Computed values

With PBE0-D3(BJ)/SMD//B3LYP-D4 with 12 explicit outer waters, we obtain for the dissociation of aqueous [Zr(C6H5O7)(OH)(H2O)4] into [Zr(C6H5O7)(OH)2(H2O)2]⁻, H⁺ and H2O (ligand, in any protonation state: citrate) (remark: the same calculation in ωB97M-V/SMD missed its lab check; the method's mean absolute error on like measurements is 2.2 log units) a pKa value at 25 °C of -0.6. With PBEsol on HSE06 geometries, we obtain for a nearest-neighbor N_{O}–Ca_{Ga} pair in beta-gallium oxide (space group C2/m, #12) (charge +3, spin 1/2, on the O site with 3 Ga at a mean 1.91 Å and the Ga site with 6 O at a mean 2.00 Å, about C1 symmetry, nucleus: O with 1 N at 1.36 Å and 2 Ga at 2.02 to 2.15 Å, 1.36 Å from the atom with the most spin) (remark: the sign means little, as η is near 1) a ¹⁷O NQCC of -11.1 MHz. With LAK on r2SCAN geometries, we obtain for an In atom (bonded to 6 O; 3.59 Å from the defect) at an O vacancy with one H 2.9 Å away (charge -1; as H on metal; the missing O was bonded to 2 In, 1 Ga and 1 Zn; the metals nearest to the vacant site are In at 1.4 Å, Ga at 1.7 Å, In at 2.5 Å, Zn at 2.5 Å and In at 3.6 Å) in a-In–Ga–Zn–O with cation ratio In:Ga:Zn = 3:1:1 (remark: such values missed their lab check, which had only other elements; a learned potential made the glass; metals trap two of the electrons, and in HSE06 such forms are almost never as stable as charge +1) a ¹¹⁵In NQCC (C_Q) of 94 MHz. With r2SCAN meta-GGA, we obtain for an O atom (bonded to 3 In; to 4 In without the defect; 2.65 Å from the defect) at an O vacancy (charge +2; the missing O was bonded to 3 In; nearest metals In at 2.0 Å, In at 2.3 Å, Zn at 3.3 Å, In at 3.3 Å and In at 3.6 Å) in amorphous In-Zn oxide (In:Zn = 2:1) (remark: such values missed their lab check; a learned potential made the glass; the structure isn't a minimum in HSE06; includes a lasting rearrangement of the glass) a NQCC C_Q for ¹⁷O of 4.99 MHz and an EFG asymmetry parameter η of 0.57. With r2SCAN meta-GGA, we obtain for an O atom (bonded to 2 Ga and 1 Zn; 3.84 Å from the defect) at interstitial H (charge -1; as H on metal; nearest metals Zn at 1.6 Å, Zn at 1.7 Å, Zn at 2.9 Å, Zn at 3.1 Å and Zn at 3.2 Å) in a-In–Ga–Zn–O with cation ratio In:Ga:Zn = 1:3:6 (remark: not checked against measurements; a learned potential made the glass; usually not the lowest form at this charge; includes a lasting rearrangement of the glass; without the cell's charged background, about 0.2 eV higher per unit of positive charge; with the core hole its sign may differ) an O 1s binding energy shift in the initial-state approximation, relative to the O mean in the pristine film of 0.28 eV and an initial-state O 1s core-level binding energy shift relative to the same atom in the defect-free structure of 0.05 eV. With HSE06 on r2SCAN geometries, we obtain for GaAlAs2 (P-4m2) with Zn on 12.5% of the Al sites (1.4×10²¹ cm⁻³) (ordered alloy, periodic array of neutral dopants, at the undoped r2SCAN lattice, no spin-orbit coupling) (remark: this method missed its lab check) a calculated ΔEg on doping (host-like band edges) of -0.102 eV. Calculations on a surface O atom (bonded to 3 Hf, and to Zr of the adsorbate; 0.4 Å below the adsorbate-free surface's top heavy atom) beside intact adsorbed Zr(NMe2)4 on bare monoclinic-phase HfO2 (-111) substrate (coverage 0.76 per nm²) with r2SCAN ΔSCF on r2SCAN+rVV10 geometries (remark: its lab check passed, but had no case like this) yield an O 1s binding energy (referenced to the vacuum level of the adsorbate-free surface, calibrated to one measured line) of 535.25 eV, an O 1s BE shift from the substrate signal of -0.24 eV, a ΔBE_initial(O 1s) vs. substrate peak of -0.10 eV and a screening component of the substrate-referenced oxygen 1s binding-energy shift of -0.14 eV. Calculations on tetragonal (P42/nmc) ZrO2 with Ge on 3.12% of the cation sites and Ce on 3.12% of the cation sites (stress-free, one quasi-random Zr30GeCeO64 cell) with r2SCAN+rVV10 (remark: not checked against measurements) yield a bulk modulus (Voigt–Reuss–Hill average) of 191 GPa and a GH of 73 GPa. With LAK on r2SCAN geometries, we obtain for a Ga atom (bonded to 4 O; 3.75 Å from the defect) at interstitial H (charge -1; as H on metal; nearest metals Zn at 1.6 Å, Zn at 2.2 Å, Zn at 2.4 Å, Zn at 2.8 Å and Ga at 2.8 Å) in amorphous ternary oxide containing gallium and zinc in a mole ratio of 1 to 1 (remark: such values missed their lab check; a learned potential made the glass; usually not the lowest form at this charge; includes a lasting rearrangement of the glass) a quadrupole interaction constant C_Q of the ⁷¹Ga nucleus of -35.1 MHz. With ωB97M-V//ωB97X-D3(BJ), we obtain for the gas-phase dissociative electron attachment e⁻ + NbF5(PMe3) → NbF4(PMe3) + F⁻ (remark: not checked against measurements) a 0 K thermochemical threshold energy of 1.99 eV. With optB86b-vdW on r2SCAN geometries, we obtain for vacancy-assisted Sc migration in AlMo3 (space group Pm-3n, #223) (on Mo's site, paired with a vacancy of Mo, rich limits set by the pure elements or spontaneous vacancies, ignoring other compounds) (remark: the same calculation in r2SCAN missed its lab check; an upper bound; diffusion in real samples may be far faster) a Mo-rich activation energy for diffusion via equilibrium vacancies of 6.27 eV and an Al-rich activation energy for diffusion via equilibrium vacancies of 5.96 eV. Calculations on an ordered monolayer of the phosphonic acid C18H39O3P (R-PO(OH)2 → RPO3H* + ½ H2, R = octadecyl) on clean Ru(0001) (3.17 molecules per nm², 1 per cell) with BEEF-vdW on rev-vdW-DF2 geometries (remark: this kind of calculation missed its lab check; such changes were mostly too negative) yield a work function difference (coated minus uncoated) of -2.03 eV. Calculations on interstitial Ta in luzonite Ga3AlAs4 (space group P-43m) (an ordered alloy) with r2SCAN with HSE06 band edges (remark: a lower state may be missing) yield a highest stable defect charge state of 2 e. Calculations on Cr on Zr's site in monoclinic ZrO2 (space group P21/c) (charge -2, spin 2, about C1 symmetry, nucleus: O with 1 Cr at 2.12 Å and 3 Zr at 2.14 to 2.25 Å, 2.12 Å from the atom with the most spin) with HSE06 hybrid DFT yield a ¹⁷O principal hyperfine coupling constant (smallest in magnitude) of -0.11 MHz, a ¹⁷O principal hyperfine coupling constant (middle by magnitude) of 1.27 MHz, a principal component of A(¹⁷O) with the largest absolute value of 2.11 MHz and a core-polarisation term of the isotropic ¹⁷O HFCC of -0.11 MHz. Calculations on the reaction HI(g) → I(surface) + 1/2 H2(g) on initially bare Si(111), with adatoms and rest atoms (2×2), after adsorbing 1.3 I per nm² (1.53 nm² cell) with r2SCAN+rVV10 (remark: this method missed its lab check on metals; a rebuilt layer, which a real surface needn't reach) yield a mean energy change of the reaction on going from zero to this coverage of -2.09 eV. Calculations on V_O near an interface of HfO2/SiO2/Si(001) (1.7 Å into the amorphous SiO2 from interface 3, the second interface of SiO2 with HfO2, at a site bonded to 2 Si) with HISS (remark: one site in one model; one charge is only metastable; the same calculation in HSE06 missed its lab check) yield a (+1/0) charge transition level above the Si VBM of -0.72 eV. Calculations on the solution-phase ionization [Ni(C10H13N2O8)]⁻ + H2O ⇄ [Ni(C10H12N2O8)(H2O)]²⁻ + H⁺ (solvent: water) (ligand, in any protonation state: ethylenediaminetetraacetate) with ωB97M-V/SMD//B3LYP-D4 with 12 explicit outer waters (remark: this method missed its lab check; the method's mean absolute error on like measurements is 1.6 log units; a species may have a lower form) yield a pKa value at 25 °C of 4.7 and a standard Gibbs free energy of reaction at 25 °C of 26.6 kJ/mol. Calculations on interstitial Ru in 4H-SiC (space group P63mc) (4H polytype, charge -1, spin 1/2, about C1 symmetry, nucleus: Si with 4 C at 1.76 to 1.90 Å, 3.81 Å from the atom with the most spin) with r2SCAN on HSE06 geometries yield an atomic spin population (Voronoi partitioning) of 0.009 electrons. Calculations on wet-chemical Si-H bond oxidation by aqueous H2SO5 in a SiH2(SiH3)-H cluster representing silicon (3 further explicit waters, etchant at 1 mol/L, its parts already together, one-step oxidation) with LC-ωPBE-D3(BJ)/SMD//B3LYP-D4 (remark: this method missed its lab check; the change with temperature is unreliable; B3LYP-D4 and ωB97M-V disagree, so the saddle may be misplaced) yield a log10(k_Eyring/s⁻¹) per bond at 80 °C with 1 mol/L pre-associated etchant of -12.2 and a log10(k_Eyring/s⁻¹) per bond at 130 °C with 1 mol/L pre-associated etchant of -9.9. With PBEsol ΔSCF on r2SCAN+rVV10 geometries, we obtain for a Zr atom (in C6H18N3Zr; bonded to 3 N, and to 2 Ge of the surface) of the adsorbed product of the step Zr(NMe2)4 → Zr(NMe2)3* + NMe2* on bare Ge(100), with buckled dimers (p(2×2)) (coverage 0.78 per nm²) (remark: not checked against measurements; the product may have lower forms; less sure, as electrons probably drifted into a level that the hole pulls down; less sure for a transition metal in a compound) a Zr 3d5/2 binding energy shift referenced to Zr bonded to 4 N in gas-phase tetrakis(dimethylamido)zirconium of 0.12 eV. Calculations on H2O2-mediated W–O bond scission in the WO3 model cluster WO2(OH)-OWO2OH in water without cleavage of the etchant's O–O bond (3 further explicit waters, etchant at 1 mol/L, a path on which the metal first binds the new group) with ωB97M-V/C-PCM//B3LYP-D4 (remark: this method missed its lab check; includes the metal's uptake of water; the metal may hold too few waters; forms with a further bridge, which can be much lower, were left out) yield a Gibbs energy ΔG at 25 °C of the third intermediate referenced to the separated reactants (uncleaved bond, new ligand other than water at the metal centre) of -96.3 kJ/mol, a TS4 Gibbs energy ΔG referenced to the separate reactants at 25 °C (transfer of hydrogen) of -17.4 kJ/mol, a free energy of the fourth intermediate referenced to the isolated reactants, bond still whole with a new group other than water on the metal, T = 25 °C of -71.9 kJ/mol, a G(TS5, W–O cleavage) − G(separated reactants) at 25 °C of -35.2 kJ/mol and a ΔGPC relative to isolated reactants (T = 25 °C) of -38.2 kJ/mol. Calculations on the BBr2 + GeH3Br abstraction channel of the gas-phase BBr3 + GeH3 reaction with transition-state theory with Eckart tunneling on r2SCAN-D4//ωB97X-D3(BJ) yield a log₁₀[k∞(100 °C)/(cm³ molec⁻¹ s⁻¹)] of -20.9, a log₁₀[k∞(200 °C)/(cm³ molec⁻¹ s⁻¹)] of -19.4, a log₁₀[k∞(300 °C)/(cm³ molec⁻¹ s⁻¹)] of -18.4 and a log₁₀[k∞(400 °C)/(cm³ molec⁻¹ s⁻¹)] of -17.6. With r2SCAN+rVV10 on rescaled r2SCAN geometries, we obtain for B interstitial migration in cobalt monosilicide (CoSi) (space group P213, #198) (remark: not checked against measurements) a 3D migration energy barrier Em without zero-point correction of 1.66 eV and an activation energy for three-dimensional migration including r2SCAN zero-point energy of 1.62 eV. With r2SCAN+rVV10, we obtain for the band of the bend of OH bonded to three Al (mixed with the antisymmetric Al-O stretch of OH bonded to three Al; the lower in wavenumber of 2 such; 7 modes per cell) on hydroxylated (0001) face of α-Al2O3 with 5.1 singly coordinated and 5.1 multiply coordinated OH groups per nm² (1.4 nm² cell) (remark: not checked against measurements) an out-of-plane IR intensity per cell of 20 km/mol.